Relaxed structures from a DFT study of these cases:
- C on O's site with added F near the interface of amorphous HfO2 on amorphous InGaZnO4
- C on O's site near the interface of amorphous HfO2 on amorphous InGaZnO4

They can include metastable forms and reference structures, such as a clean host or a free molecule. Learned potentials proposed many of the starting structures, and made any amorphous part.

A periodic cell (CGa20Hf40In20O159Zn20, charge -2), relaxed in HSE06:
260
Lattice="11 0 0 0 11 0 0 0 26.3517" pbc="T T T"
O 7.811 1.088 0.064
O 6.019 8.446 0.126
In 1.696 9.359 0.236
O 4.34 5.768 0.445
O 5.157 0.117 0.451
Ga 0.851 4.383 0.737
O 3.404 8.321 0.674
In 9.459 2.22 0.879
O 10.367 5.652 0.912
Zn 5.234 2.047 1.008
O 0.184 8.023 1.123
O 7.63 9.815 1.531
Zn 6.979 7.564 1.615
O 7.182 5.481 1.696
In 4.821 9.608 1.805
O 0.737 10.348 1.846
In 1.866 1.091 1.917
In 9.69 9.624 1.87
O 0.802 2.919 2.025
O 1.838 5.444 1.961
Zn 7.271 0.634 2.079
O 3.653 2.172 2.191
In 3.625 6.649 2.231
Ga 8.985 5.554 2.271
O 8.794 7.501 2.305
O 6.632 2.466 2.357
Ga 0.631 6.815 2.461
O 9.262 0.906 2.628
O 9.23 3.704 2.662
Zn 2.925 3.813 2.837
O 5.343 7.802 2.778
O 3.201 10.496 2.8
Zn 6.188 4.25 2.877
O 1.955 7.883 3.116
O 4.496 4.895 3.42
O 5.841 10.895 3.377
O 10.463 5.964 3.641
Ga 1.637 9.674 3.564
Zn 4.218 0.976 3.727
In 0.098 3.883 3.842
Zn 8.172 2.478 3.882
O 10.304 9.344 3.914
O 1.244 0.645 4.102
O 2.011 4.02 4.535
O 7.657 6.011 4.463
In 9.12 7.643 4.513
In 10.228 0.403 4.617
In 5.788 7.224 4.736
Ga 6.858 10.411 4.799
O 3.662 6.837 4.856
O 7.293 8.681 4.933
O 6.779 3.257 5.076
O 8.204 0.671 5.206
O 10.204 2.62 5.194
O 3.774 1.729 5.436
O 2.155 9.497 5.389
In 3.633 4.846 5.501
Ga 7.274 4.846 5.844
In 2.057 0.618 6.119
Zn 5.489 2.139 6.124
Ga 3.011 8.025 6.051
O 5.642 5.64 6.236
O 6.008 0.117 6.279
O 9.929 7.515 6.427
O 0.021 10.714 6.496
O 4.788 8.447 6.596
Zn 0.406 8.789 6.772
Ga 10.616 3.046 6.978
Ga 7.826 0.908 7.092
O 0.177 4.78 7.119
O 8.407 4.842 7.256
O 1.837 7.461 7.311
Ga 4.95 10.091 7.402
O 3.288 4.58 7.502
Ga 9.836 6.025 7.479
O 1.006 1.896 7.606
Zn 5.574 6.96 7.695
O 3.243 10.729 7.716
O 9.226 2.073 7.755
O 6.574 2.151 7.821
O 8.572 10.491 7.985
Zn 1.716 5.644 8.084
In 10.442 0.353 8.471
O 7.251 7.201 8.585
O 0.771 9.609 8.88
O 5.909 10.263 8.892
In 7.819 3.518 9.005
Zn 2.095 2.252 9.138
O 10.564 6.665 9.131
Ga 4.212 4.539 9.164
O 4.501 6.502 9.214
In 7.684 9.092 9.19
Zn 5.592 1.364 9.335
Ga 2.55 10.057 9.317
O 3.938 2.679 9.431
O 9.707 4.106 9.591
O 6.079 4.509 9.68
Ga 0.079 8.282 9.98
O 2.446 5.392 10.067
O 3.764 8.965 10.116
O 2.308 0.522 10.373
In 6.375 6.508 10.449
O 10.056 0.753 10.474
Ga 9.817 5.654 10.528
Ga 3.246 7.151 10.54
O 9.399 8.77 10.451
O 1.166 2.824 10.736
O 8.05 2.612 10.975
O 6.618 8.643 11.018
O 1.502 7.856 11.075
C 5.722 0.824 11.219
Ga 5.161 9.882 11.171
In 10.136 2.791 11.315
O 8.265 6.134 11.363
Zn 0.746 0.388 11.57
In 7.94 0.514 11.596
In 3.756 1.708 11.571
Ga 1.765 4.346 11.552
O 10.984 5.054 11.805
O 4.602 6.627 11.853
O 3.553 3.812 11.97
Zn 6.446 2.648 12.223
In 8.622 8.175 12.375
O 0.514 9.923 12.734
Ga 4.478 5.088 12.834
O 4.425 9.43 12.833
O 8.551 10.13 12.937
O 10.838 1.605 13.015
Ga 1.071 8.228 12.987
O 6.122 4.282 13.212
O 10.422 7.324 13.183
O 2.767 1.019 13.274
O 7.625 1.627 13.416
Zn 7.771 5.471 13.449
O 1.388 3.93 13.485
O 1.984 6.626 13.511
Zn 5.53 8.066 13.501
O 7.197 7.285 13.56
Hf 0.143 5.537 13.943
Zn 10.155 10.79 13.862
O 9.366 4.541 14.022
Zn 3.277 10.268 14.112
Hf 1.405 2.104 14.301
O 4.226 5.457 14.638
O 1.872 8.764 14.8
Hf 7.419 1.08 15.214
Hf 2.954 7.013 15.309
O 4.717 8.059 15.337
O 5.635 2.312 15.377
O 0.723 0.341 15.532
Hf 5.624 4.288 15.482
O 9.092 0.031 15.565
O 7.297 5.23 15.668
O 2.892 2.547 15.797
O 0.231 2.895 15.818
O 10.384 6.05 15.827
O 5.981 10.805 15.903
O 8.559 2.495 16.064
Hf 9.153 4.434 16.136
O 1.827 5.456 16.05
O 3.33 10.625 16.051
Hf 4.382 1.234 16.603
Hf 10.226 1.3 16.725
Hf 1.322 9.725 16.654
Hf 5.722 9.002 16.809
O 7.46 8.131 16.95
O 2.368 7.821 17.178
O 10.779 8.28 17.163
Hf 1.766 3.456 17.307
O 5.347 4.425 17.429
Hf 0.606 6.419 17.456
O 10.824 4.34 17.646
O 10.402 10.624 17.928
O 8.285 4.76 17.983
O 5.024 7.428 18.001
O 5.773 1.51 18.089
Hf 9.02 8.838 18.133
Hf 6.693 6.146 18.237
O 0.99 1.881 18.314
O 3.403 2.364 18.272
O 2.23 10.266 18.339
O 9.326 2.016 18.442
O 2.057 5.159 18.636
O 5.02 9.943 18.575
O 7.891 10.449 18.653
Hf 3.46 8.524 19.044
Hf 5.14 3.262 19.174
O 8.077 7.271 19.22
Hf 9.741 3.869 19.305
O 10.547 6.141 19.333
Hf 2.429 0.883 19.629
Hf 9.542 0.468 19.704
O 1.602 7.797 19.733
Hf 6.209 0.273 19.769
O 5.794 5.346 19.791
O 9.925 8.919 20.019
O 6.759 2.557 20.186
O 4.454 1.303 20.372
Hf 1.321 5.774 20.394
O 0.433 0.252 20.598
O 8.57 4.861 20.58
O 2.875 9.969 20.635
O 0.365 4.027 20.704
O 4.181 7.643 20.714
O 4.103 3.868 20.817
O 9.566 2.284 20.868
Hf 9.216 6.785 20.902
O 7.988 0.233 20.999
Hf 0.744 9.165 21.047
O 2.183 2.043 21.343
O 5.903 9.937 21.479
Hf 4.624 5.749 21.63
Hf 7.492 3.567 21.744
O 0.109 7.066 21.781
Hf 0.299 2.276 21.887
O 7.846 7.868 21.893
O 2.487 5.95 22.014
Hf 4.046 2.353 22.304
O 6.466 5.228 22.331
Hf 4.105 9.246 22.261
Hf 7.814 9.819 22.43
O 2.01 8.721 22.628
O 10.004 9.613 22.581
O 3.956 0.253 22.842
O 6.086 2.453 22.878
O 8.92 5.696 22.908
O 5.039 7.417 23.119
O 4.095 4.315 23.231
O 8.605 2.965 23.33
O 0.55 0.855 23.466
O 0.322 3.43 23.541
Hf 1.478 6.991 23.459
Hf 7.211 6.749 23.568
O 8.451 0.136 24.048
O 7.204 8.784 24.149
O 3.184 2.138 24.282
Hf 9.633 4.466 24.383
Hf 10.34 10.455 24.384
O 3.908 9.302 24.516
O 6.065 0.336 24.553
Hf 7.204 2.054 24.605
O 0.051 6.064 24.63
O 2.914 6.382 24.715
Hf 4.068 0.278 24.859
O 5.848 5.872 24.903
O 0.562 8.675 24.907
Hf 1.147 2.102 25.011
Hf 3.966 4.404 25.189
O 8.445 6.362 25.304
Hf 4.54 7.461 25.331
O 5.516 3.083 25.719
O 8.209 3.62 25.688
Hf 7.228 10.069 25.794
O 10.73 0.858 25.925
Hf 10.113 7.317 25.894
O 9.26 9.283 25.911
O 10.712 3.388 25.962
O 2.225 3.727 26.009
O 2.329 0.423 26.114
Zn 6.873 4.926 26.242

A periodic cell (CFGa20Hf40In20O159Zn20, charge +3), relaxed in r2SCAN:
261
Lattice="11 0 0 0 11 0 0 0 26.3517" pbc="T T T"
O 7.906 1.038 0.049
O 6.076 8.428 0.09
In 1.735 9.36 0.251
O 5.219 0.104 0.474
O 4.399 5.73 0.45
Ga 0.887 4.394 0.741
O 3.446 8.298 0.692
In 9.524 2.201 0.875
O 10.395 5.647 0.904
Zn 5.243 2.04 0.968
O 0.224 8.008 1.158
O 7.654 9.783 1.544
Zn 7.01 7.529 1.555
O 7.205 5.464 1.676
In 4.863 9.588 1.818
In 1.899 1.093 1.894
In 9.718 9.577 1.87
O 0.757 10.336 1.891
O 0.821 2.912 2.023
O 1.852 5.437 2.016
Zn 7.269 0.594 2.057
O 3.691 2.196 2.183
Ga 9.012 5.557 2.246
In 3.649 6.636 2.195
O 6.659 2.431 2.304
O 8.788 7.483 2.346
Ga 0.676 6.84 2.531
O 9.272 3.724 2.636
O 9.249 0.928 2.667
Zn 6.172 4.202 2.771
O 5.389 7.764 2.762
O 3.236 10.508 2.811
Zn 2.938 3.813 2.858
O 2.019 7.881 3.206
O 4.551 4.895 3.446
O 5.868 10.861 3.421
Ga 1.694 9.689 3.586
Zn 4.27 0.991 3.679
O 10.493 6.006 3.715
Zn 8.191 2.466 3.764
In 0.116 3.894 3.814
O 10.303 9.306 3.974
O 1.238 0.655 4.106
O 7.757 5.961 4.542
In 9.119 7.641 4.545
In 10.196 0.401 4.577
O 2.018 3.998 4.582
In 5.848 7.052 4.651
Ga 6.826 10.327 4.858
O 6.852 3.194 4.996
O 3.754 6.784 4.962
O 7.255 8.593 5.116
O 10.177 2.626 5.167
O 8.181 0.577 5.264
O 3.778 1.811 5.362
In 3.703 4.739 5.515
O 2.184 9.532 5.453
Ga 7.337 4.727 5.848
Zn 5.5 2.155 5.975
Ga 3.024 8.008 6.047
In 2.033 0.742 6.069
O 5.704 5.503 6.277
O 5.97 0.066 6.363
O 10.968 10.752 6.486
O 9.7 7.703 6.747
Zn 0.467 8.869 6.726
O 4.728 8.478 6.785
Ga 10.553 3.07 6.907
Ga 7.736 0.943 7.066
O 0.142 4.782 7.242
O 1.731 7.41 7.201
O 8.524 4.666 7.263
Ga 4.753 10.174 7.397
Ga 9.796 6.021 7.534
O 0.952 1.967 7.615
O 3.301 4.45 7.553
Zn 5.679 6.957 7.59
O 6.477 2.265 7.675
O 3.148 10.984 7.747
O 9.182 2.099 7.779
Zn 1.771 5.629 7.943
O 8.41 10.593 8.139
In 10.415 0.39 8.411
O 7.452 6.812 8.474
In 8.359 8.61 8.451
O 0.697 9.592 8.82
In 7.847 3.435 8.931
O 4.671 6.464 9.138
O 5.506 10.759 9.076
Zn 1.924 2.369 9.175
Ga 4.222 4.599 9.183
O 10.469 6.561 9.248
Zn 5.418 1.775 9.296
Ga 2.434 10.166 9.291
O 3.824 2.753 9.698
O 6.393 8.842 9.705
O 3.675 8.951 9.689
O 6.087 4.386 9.907
O 2.492 5.602 9.941
Ga 0.118 8.248 9.971
C 5.778 9.892 10.006
O 7.086 1.938 10.307
O 9.402 8.82 10.319
O 2.134 0.568 10.434
O 10.17 0.912 10.385
In 6.426 6.466 10.391
Ga 3.342 7.305 10.386
O 9.147 3.924 10.534
Ga 9.695 5.671 10.689
O 1.251 3.05 10.912
O 1.536 8.016 11.11
In 8.422 0.745 11.36
O 8.231 6.465 11.439
Ga 1.792 4.759 11.453
Zn 0.593 0.336 11.617
In 3.104 2.094 11.716
O 4.698 6.881 11.725
Zn 6.67 3.224 11.784
F 5.065 1.182 11.943
O 0.096 5.362 11.856
Ga 5.653 10.327 11.902
O 3.417 4.16 12.155
In 10.293 3.267 12.275
O 7.491 10.188 12.344
In 8.837 8.407 12.385
O 10.863 9.739 12.536
Ga 4.512 5.432 12.842
O 7.669 1.935 12.96
Ga 1.039 8.246 12.963
O 10.688 1.414 13.066
O 6.157 4.555 13.059
O 4.66 9.651 13.184
O 2.49 1.013 13.361
O 2.065 6.624 13.406
O 10.423 7.378 13.408
O 1.047 3.77 13.639
Zn 7.831 5.724 13.604
O 7.406 7.603 13.634
O 9.421 4.533 13.836
Zn 5.8 8.331 14.036
Zn 10.193 10.696 14.025
Hf 0.269 5.649 14.151
Zn 3.267 10.391 14.269
Hf 1.245 2.035 14.628
O 1.886 8.9 14.58
Hf 7.067 1.157 14.728
O 4.336 5.683 14.68
O 8.643 10.934 15.136
O 5.326 2.328 15.174
Hf 2.993 7.223 15.271
Hf 5.608 4.312 15.443
O 0.392 0.247 15.524
O 7.348 5.153 15.516
O 4.723 8.272 15.577
O 10.624 2.685 15.761
O 1.674 5.738 15.809
O 5.841 10.869 15.813
O 8.037 2.385 15.886
O 10.197 5.945 15.884
O 2.598 2.617 16.001
Hf 9.13 4.249 16.131
O 3.027 10.835 16.136
Hf 9.644 1.106 16.527
Hf 4.396 1.204 16.701
Hf 1.214 9.763 16.795
O 7.498 7.854 16.94
O 2.343 7.936 17.123
O 10.731 8.231 17.122
Hf 5.951 9.161 17.086
O 5.389 4.445 17.371
Hf 0.568 6.402 17.433
O 10.933 4.266 17.605
Hf 1.805 3.37 17.724
O 10.22 10.587 17.765
O 8.32 4.67 17.915
O 5.87 1.586 18.063
O 5.146 7.591 18.148
Hf 6.77 6.16 18.201
Hf 8.979 8.711 18.16
O 9.269 1.96 18.316
O 7.47 10.118 18.304
O 3.476 2.293 18.38
O 4.773 10.207 18.475
O 1.984 10.293 18.479
O 2.138 5.222 18.586
O 0.974 1.974 18.818
Hf 3.481 8.565 19.085
Hf 5.262 3.303 19.212
Hf 9.826 3.762 19.278
O 10.578 6.135 19.295
O 8.136 7.203 19.291
Hf 9.867 0.447 19.679
O 1.642 7.806 19.724
Hf 6.3 0.347 19.751
Hf 2.583 0.838 19.809
O 5.845 5.343 19.757
O 10 9.142 19.918
O 6.854 2.546 20.223
O 4.587 1.317 20.448
Hf 1.38 5.821 20.407
O 8.62 4.756 20.495
O 8.169 0.099 20.705
O 0.414 4.082 20.711
O 4.232 7.655 20.724
O 3.007 9.958 20.661
O 0.587 0.224 20.75
O 9.727 2.219 20.78
O 4.162 3.874 20.812
Hf 9.263 6.617 20.961
Hf 0.777 9.15 21.1
O 2.296 2.063 21.433
O 6.016 9.98 21.444
Hf 4.674 5.763 21.62
Hf 7.564 3.602 21.802
O 0.146 7.058 21.758
Hf 0.401 2.307 21.914
O 7.972 7.839 21.878
O 2.541 5.951 22.014
O 6.52 5.254 22.305
Hf 4.207 9.25 22.299
Hf 7.934 9.801 22.343
Hf 4.153 2.381 22.362
O 2.097 8.706 22.628
O 10.12 9.588 22.558
O 8.947 5.588 22.849
O 4.034 0.257 22.864
O 6.188 2.462 22.903
O 5.116 7.423 23.123
O 4.172 4.332 23.231
O 8.747 2.912 23.295
O 0.62 0.869 23.483
Hf 1.547 6.985 23.486
O 0.437 3.459 23.554
Hf 7.26 6.762 23.583
O 8.534 0.151 23.957
O 7.29 8.81 24.081
O 3.292 2.165 24.337
Hf 9.713 4.441 24.389
Hf 10.407 10.462 24.38
O 3.973 9.29 24.532
O 6.135 0.329 24.569
Hf 7.333 2.002 24.591
O 0.098 6.053 24.612
O 2.961 6.36 24.725
Hf 4.139 0.267 24.884
O 5.914 5.869 24.903
O 0.625 8.659 24.907
Hf 1.223 2.098 25.033
Hf 4.015 4.365 25.198
O 8.515 6.373 25.253
Hf 4.589 7.436 25.332
O 5.601 3.097 25.731
O 8.274 3.601 25.664
Hf 7.284 10.039 25.776
O 10.806 0.833 25.945
Hf 10.175 7.31 25.884
O 9.312 9.28 25.904
O 10.772 3.373 25.955
O 2.276 3.728 26.045
O 2.394 0.418 26.133
Zn 6.876 4.838 26.233

A periodic cell (CFGa20Hf40In20O159Zn20, charge +3), relaxed in r2SCAN:
261
Lattice="11 0 0 0 11 0 0 0 26.3517" pbc="T T T"
O 7.924 1.042 0.049
O 6.065 8.434 0.098
In 1.715 9.367 0.252
O 4.387 5.724 0.437
O 5.204 0.118 0.49
Ga 0.875 4.366 0.739
O 3.432 8.309 0.669
In 9.561 2.165 0.884
O 10.397 5.639 0.888
Zn 5.207 2.053 0.971
O 0.205 7.993 1.161
O 7.65 9.786 1.545
O 7.186 5.461 1.641
Zn 6.968 7.512 1.571
In 4.849 9.589 1.82
In 1.891 1.08 1.91
In 9.7 9.532 1.885
O 0.741 10.322 1.902
Zn 7.247 0.603 2.045
O 0.75 2.86 1.999
O 1.83 5.388 2.042
In 3.608 6.638 2.141
O 3.665 2.208 2.221
Ga 8.997 5.547 2.206
O 6.62 2.445 2.299
O 8.749 7.46 2.361
Ga 0.649 6.814 2.534
O 9.251 3.721 2.597
O 9.212 0.943 2.698
Zn 6.14 4.222 2.742
O 5.327 7.754 2.773
O 3.221 10.494 2.837
Zn 2.974 3.841 2.916
O 2.014 7.849 3.183
O 5.86 10.866 3.424
O 4.565 4.95 3.5
Ga 1.678 9.652 3.595
Zn 4.254 0.983 3.7
Zn 8.174 2.482 3.725
O 10.457 5.974 3.702
In 0.09 3.871 3.791
O 10.259 9.274 3.976
O 1.215 0.615 4.121
In 10.17 0.373 4.582
O 1.986 3.95 4.605
O 7.643 5.91 4.556
In 5.722 6.95 4.647
In 9.047 7.597 4.564
Ga 6.804 10.267 4.853
O 6.856 3.108 5.009
O 3.642 6.697 5.101
O 7.153 8.516 5.085
O 10.141 2.635 5.163
O 8.188 0.463 5.313
O 3.741 1.787 5.401
O 2.112 9.452 5.473
In 3.601 4.668 5.651
Ga 7.258 4.663 5.852
Zn 5.495 2.087 5.955
In 1.988 0.69 6.082
Ga 2.97 7.972 6.162
O 5.949 0.033 6.349
O 5.609 5.377 6.367
O 10.935 10.732 6.511
O 9.711 7.671 6.672
Zn 0.388 8.826 6.735
O 4.699 8.425 6.827
Ga 10.518 3.115 6.897
Ga 7.759 0.929 7.069
O 8.445 4.647 7.261
O 0.033 4.817 7.37
O 1.732 7.462 7.415
Ga 4.742 10.147 7.369
O 0.945 1.99 7.562
Ga 9.63 6.079 7.599
Zn 5.674 6.903 7.619
O 6.473 2.214 7.656
O 3.102 4.331 7.719
O 3.097 10.89 7.745
O 9.18 2.106 7.778
Zn 1.633 5.677 8.144
O 8.384 10.67 8.291
In 10.466 0.445 8.419
O 7.522 6.821 8.442
In 8.122 8.729 8.696
Zn 2.083 2.777 8.865
In 7.797 3.422 8.911
O 0.729 9.648 8.883
O 4.58 6.413 9.139
O 5.41 10.576 9.082
Zn 5.444 1.554 9.225
Ga 4.216 4.548 9.286
O 10.422 6.605 9.309
Ga 2.481 10.141 9.342
O 3.946 2.648 9.639
O 6.218 8.626 9.825
O 3.925 8.97 9.8
O 6.09 4.418 9.941
Ga 0.102 8.284 9.976
C 5.246 9.571 10.037
O 2.441 5.515 10.08
O 7.032 1.917 10.274
O 10.165 0.957 10.39
In 6.404 6.483 10.416
O 9.398 8.913 10.387
Ga 3.322 7.187 10.482
O 8.983 3.944 10.591
O 2.357 0.244 10.743
O 1.419 2.886 10.719
Ga 9.666 5.657 10.738
O 1.634 8.08 11.021
In 8.341 0.598 11.144
O 8.217 6.521 11.465
Zn 0.63 0.439 11.557
In 3.21 1.979 11.608
Ga 1.728 4.502 11.57
Zn 6.714 3.251 11.726
O 4.692 6.823 11.763
O 0.023 5.192 11.867
Ga 5.529 10.241 11.867
F 5.206 1.147 12.089
O 3.505 4.056 12.094
O 7.384 10.196 12.29
In 9.884 3.177 12.432
In 8.848 8.444 12.427
O 10.932 9.776 12.501
O 7.96 1.996 12.833
Ga 4.518 5.345 12.847
Ga 1.1 8.301 12.935
O 10.875 1.5 13.064
O 6.212 4.539 13.072
O 4.605 9.575 13.22
O 10.484 7.377 13.295
O 2.662 1.12 13.431
O 2.086 6.688 13.382
O 1.187 3.866 13.563
Zn 7.8 5.786 13.657
O 7.469 7.672 13.729
O 9.394 4.59 13.905
Zn 10.339 10.778 13.982
Hf 0.301 5.674 14.114
Zn 5.835 8.372 14.07
Zn 3.284 10.443 14.281
Hf 7.146 1.169 14.618
Hf 1.355 2.136 14.567
O 1.896 8.94 14.603
O 4.347 5.673 14.668
O 8.739 10.983 15.039
O 5.42 2.341 15.115
Hf 3.027 7.253 15.253
Hf 5.634 4.322 15.445
O 0.498 0.32 15.514
O 7.351 5.206 15.572
O 4.764 8.267 15.614
O 10.689 2.753 15.7
O 8.098 2.404 15.786
O 1.704 5.769 15.779
O 5.955 10.899 15.771
O 10.236 5.98 15.866
O 2.697 2.681 15.992
Hf 9.174 4.285 16.139
O 3.125 10.85 16.167
Hf 9.721 1.148 16.465
Hf 4.465 1.256 16.653
Hf 1.254 9.79 16.774
O 7.533 7.879 16.928
O 2.382 7.944 17.115
O 10.779 8.253 17.106
Hf 5.994 9.187 17.085
O 5.389 4.421 17.369
Hf 0.617 6.426 17.416
O 10.971 4.287 17.586
Hf 1.855 3.388 17.708
O 10.259 10.61 17.707
O 8.35 4.676 17.92
O 5.903 1.587 18.052
O 5.193 7.597 18.149
Hf 9.019 8.721 18.135
Hf 6.794 6.171 18.184
O 9.312 1.984 18.254
O 7.528 10.139 18.298
O 3.512 2.294 18.368
O 4.838 10.189 18.512
O 2.022 10.293 18.47
O 2.173 5.238 18.576
O 1.013 1.985 18.785
Hf 3.516 8.568 19.072
Hf 5.287 3.303 19.209
Hf 9.861 3.772 19.258
O 10.604 6.144 19.279
O 8.166 7.212 19.272
Hf 9.881 0.452 19.633
Hf 6.325 0.345 19.747
O 5.874 5.343 19.742
O 1.667 7.813 19.711
Hf 2.611 0.847 19.783
O 10.032 9.168 19.886
O 6.881 2.548 20.218
O 4.613 1.325 20.441
Hf 1.398 5.829 20.393
O 8.651 4.755 20.486
O 8.198 0.102 20.698
O 0.597 0.235 20.719
O 9.758 2.219 20.731
O 0.442 4.084 20.699
O 4.252 7.659 20.715
O 3.023 9.966 20.654
O 4.179 3.88 20.802
Hf 9.279 6.618 20.944
Hf 0.803 9.165 21.076
O 2.314 2.059 21.42
O 6.037 9.988 21.443
Hf 4.688 5.767 21.607
O 0.159 7.065 21.741
Hf 7.58 3.612 21.791
Hf 0.415 2.299 21.892
O 7.991 7.84 21.869
O 2.556 5.96 22.004
O 6.528 5.259 22.297
Hf 4.221 9.261 22.29
Hf 7.952 9.802 22.33
Hf 4.167 2.384 22.353
O 10.134 9.588 22.544
O 2.108 8.716 22.618
O 8.952 5.582 22.835
O 4.054 0.267 22.862
O 6.207 2.468 22.903
O 5.122 7.43 23.114
O 4.178 4.332 23.221
O 8.783 2.891 23.253
O 0.63 0.862 23.469
O 0.456 3.45 23.538
Hf 1.554 6.992 23.468
Hf 7.269 6.765 23.575
O 8.543 0.153 23.95
O 7.296 8.814 24.076
O 3.294 2.167 24.331
Hf 9.727 4.43 24.359
Hf 10.418 10.454 24.366
O 3.988 9.3 24.518
O 6.144 0.331 24.586
Hf 7.366 1.988 24.567
O 0.106 6.05 24.589
O 2.964 6.366 24.714
Hf 4.149 0.273 24.886
O 5.917 5.883 24.896
O 0.63 8.658 24.899
Hf 1.229 2.092 25.019
Hf 4.004 4.363 25.186
O 8.523 6.385 25.236
Hf 4.593 7.444 25.309
O 8.263 3.61 25.602
O 5.583 3.107 25.739
Hf 7.295 10.031 25.778
O 10.823 0.815 25.934
O 10.762 3.359 25.934
Hf 10.182 7.303 25.863
O 9.316 9.275 25.897
O 2.27 3.721 26.046
O 2.402 0.418 26.142
Zn 6.859 4.811 26.207
